Computed values

Q: What does HSE give for Ir2Si (I4/mmm) (on the lattice of Pt2Si)?
A: The D(E) averaged from about 0.2 eV below to about 0.2 eV above EF is 0.579 states/eV per atom and the average Fermi velocity is 8.445 10⁵ m/s.

Q: What does r²SCAN give for InNi₂Y (R-3m)?
A: The D(E) averaged from about 0.2 eV below to about 0.2 eV above EF is 0.595 states/eV per atom, the average Fermi velocity is 5.120 10⁵ m/s, the free-carrier plasma energy averaged over all directions is 5.469 eV, the bare in-plane plasma frequency ωp,ab is 6.062 eV, the Drude ħω_p (c-axis component) is 4.028 eV and the direction-averaged ρλ is 10.02 10⁻¹⁶ Ω m².

Q: What does r²SCAN give for Cu₂Ta₃ (I4/mmm)?
A: The D(E) averaged from about 0.2 eV below to about 0.2 eV above EF is 0.526 states/eV per atom, the free-carrier plasma energy averaged over all directions is 4.571 eV, the bare in-plane plasma frequency ωp,ab is 5.294 eV, the direction-averaged ρλ is 11.72 10⁻¹⁶ Ω m², the resistivity–mean free path product in the basal plane is 8.786 10⁻¹⁶ Ω m² and the product of resistivity and electron mean free path along the c direction is 35.24 10⁻¹⁶ Ω m².

Q: What does r²SCAN give for BiInTi₆ (P-6m2)?
A: The D(E) averaged from about 0.2 eV below to about 0.2 eV above EF is 1.124 states/eV per atom.

Task: estimate the LDA result for GaAg₃ (P-6m2).
Answer: D(E) averaged from about 0.2 eV below to about 0.2 eV above EF 0.231 states/eV per atom and average Fermi velocity 10.55 10⁵ m/s

Q: What does rev-vdW-DF2 give for SnZnRh (F-43m)?
A: The D(E) averaged from about 0.2 eV below to about 0.2 eV above EF is 0.513 states/eV per atom and the average Fermi velocity is 8.203 10⁵ m/s.

Task: estimate the optPBE-vdW result for Ti2HfNbRu4 (P4/mmm).
Answer: D(E) averaged from about 0.2 eV below to about 0.2 eV above EF 0.623 states/eV per atom

Task: estimate the HSE result for YLaMg (I4mm) (remark: doubtful: the average over energy may be far from the value at the Fermi level itself, and can even change the other way).
Answer: D(E) averaged from about 0.2 eV below to about 0.2 eV above EF 0.940 states/eV per atom

Task: estimate the r²SCAN result for Co₂MoB₂ (I4/mmm).
Answer: D(E) averaged from about 0.2 eV below to about 0.2 eV above EF 0.595 states/eV per atom, free-carrier plasma energy averaged over all directions 5.199 eV, bare in-plane plasma frequency ωp,ab 4.223 eV, Drude ħω_p (c-axis component) 6.741 eV, direction-averaged ρλ 7.964 10⁻¹⁶ Ω m² and resistivity–mean free path product in the basal plane 11.48 10⁻¹⁶ Ω m²

Task: estimate the r²SCAN+SOC result for CuTaGe₂ (P4/nmm).
Answer: D(E) averaged from about 0.2 eV below to about 0.2 eV above EF 0.233 states/eV per atom

Q: What does HSE give for AlAu₂Y (Fm-3m) (in the unit cell of ZrAu₂Al)?
A: The D(E) averaged from about 0.2 eV below to about 0.2 eV above EF is 0.319 states/eV per atom and the average Fermi velocity is 9.876 10⁵ m/s.

Q: What does r²SCAN give for Ag₃CaB (P-6m2) (in the unit cell of CaPt₃B)?
A: The D(E) averaged from about 0.2 eV below to about 0.2 eV above EF is 0.395 states/eV per atom, the free-carrier plasma energy averaged over all directions is 6.085 eV, the bare in-plane plasma frequency ωp,ab is 4.004 eV, the Drude ħω_p (c-axis component) is 8.888 eV, the direction-averaged ρλ is 11.15 10⁻¹⁶ Ω m² and the resistivity–mean free path product in the basal plane is 22.73 10⁻¹⁶ Ω m².

Task: estimate the r²SCAN+rVV10 result for MgPd5 (P-62m) (on the lattice of RuPd5).
Answer: D(E) averaged from about 0.2 eV below to about 0.2 eV above EF 1.112 states/eV per atom

Q: What does GGA-PBEsol give for Fe₂LaSi₂ (I4/mmm)?
A: The D(E) averaged from about 0.2 eV below to about 0.2 eV above EF is 0.690 states/eV per atom.

Task: estimate the rVV10 result for Si2Te (Cmcm) (at 4 GPa).
Answer: D(E) averaged from about 0.2 eV below to about 0.2 eV above EF 0.231 states/eV per atom

Q: What does LDA (VWN) give for Co₂NbB₂ (I4/mmm)?
A: The D(E) averaged from about 0.2 eV below to about 0.2 eV above EF is 0.642 states/eV per atom.